DFT results

At the r2SCAN level, Ca₂Zn₄GaAl₃ in P4̄m2 shows an unscreened free-carrier plasma energy ħω_p of 6.21 eV, a smallest eigenvalue of the unscreened plasma frequency tensor of 5.92 eV, a first (lowest) plasmon energy of 13.03 eV, an α_s (opaque sample) of 37 %, a luminous transmittance T_lum for a 10 nm thin film of 21 % and a spectral extent of optical hyperbolicity of 0.00 eV.
At the r²SCAN+rVV10 level, ordered In₁.₅Ga₀.₅Bi in Pmc2₁ shows an unscreened free-carrier plasma energy ħω_p of 5.29 eV, a smallest eigenvalue of the unscreened plasma frequency tensor of 4.74 eV, a first (lowest) plasmon energy of 11.85 eV, a Q_LSP (−ε′/ε″) at 633 nm of 0.81, an α_s (opaque sample) of 23 % and a luminous transmittance T_lum for a 10 nm thin film of 13 %.
At the r2SCAN level, BaSr₃Nb₄O₁₂ in P4/mmm shows an unscreened free-carrier plasma energy ħω_p of 4.73 eV, a first (lowest) plasmon energy of 2.21 eV, a width Δ(ħω) of the transparency band above the plasmon of 0.53 eV, a Q_LSP (−ε′/ε″) at 633 nm of 4.8, an α_s (opaque sample) of 35 % and a luminous transmittance T_lum for a 10 nm thin film of 97 %.
At the r2SCAN level, CaNi2Sn in P63/mmc shows an unscreened free-carrier plasma energy ħω_p of 5.23 eV, a smallest eigenvalue of the unscreened plasma frequency tensor of 2.94 eV, a first (lowest) plasmon energy of 12.62 eV, a Q_LSP (−ε′/ε″) at 633 nm of 0.15, an α_s (opaque sample) of 43 % and a luminous transmittance T_lum for a 10 nm thin film of 38 %.